WInO4 in Cmmm, orthorhombic, at 300 K by r2SCAN+U → median free path (heat carriers) 54 nm, median speed (heat carriers) 3.2 km/s, median lifetime (heat carriers) 15 ps
BaMnSe2O8 in R-3, rhombohedral, at 300 K by r2SCAN+U → median free path (heat carriers) 8.6 nm, median speed (heat carriers) 2.1 km/s, median lifetime (heat carriers) 3.6 ps
Rb2AgPS4 in P-1, at 300 K by r2SCAN+rVV10 → median free path (heat carriers) 13 nm, median speed (heat carriers) 1.6 km/s, median lifetime (heat carriers) 7.3 ps
Ga7InSb8 in F-43m, cubic, at 300 K by r2SCAN+rVV10 → median free path (heat carriers) 320 nm, median speed (heat carriers) 2.2 km/s, median lifetime (heat carriers) 160 ps
Zn2CaN2 in P-3m1, trigonal, at 600 K by r2SCAN → median free path (heat carriers) 17 nm, median speed (heat carriers) 3.7 km/s, median lifetime (heat carriers) 4.0 ps
Mn3Zn2O8 in P63mc, hexagonal, at 600 K by r2SCAN+U → median free path (heat carriers) 27 nm, median speed (heat carriers) 3.6 km/s, median lifetime (heat carriers) 6.9 ps
RuSiP3O11 in R-3c, rhombohedral, at 600 K by r2SCAN → median free path (heat carriers) 23 nm, median speed (heat carriers) 3.4 km/s, median lifetime (heat carriers) 7.4 ps
ZrOTe in P4/nmm, tetragonal, at 300 K by r2SCAN+rVV10 → median free path (heat carriers) 57 nm, median speed (heat carriers) 2.7 km/s, median lifetime (heat carriers) 20 ps